Ge dangling bond back-bonded to three Ge atoms near the GeO2/Ge(001) interface, 0.9 Å into the Ge from interface 1, total charge 0, reaction: Ge• + H2O → Ge-OH + H by RPBE (remark: one path at one site in one model; the bonds that change differ from those named; the released atom ends up bonded, not free; may include a change elsewhere in the stack; not checked against measurements) → transition-state energy relative to the isolated neutral dangling bond and gas-phase H2O 2.11 eV, relative energy of the final state (zero: separated neutral dangling bond and H2O gas molecule) 1.84 eV